Computed values

interstitial hydrogen near the interface between amorphous HfO2 and the underlying amorphous In2O3, within amorphous In2O3, 0.6 Å off interface 1, attached to 1 O in charge state q = +1, to 2 Hf and 1 In in charge state q = -1 by TASK (remark: one site in one model; a metastable level in HSE06; the same calculation in HSE06 missed its lab check) => (0/-1) charge transition level above the VBM of amorphous In2O3 0.66 eV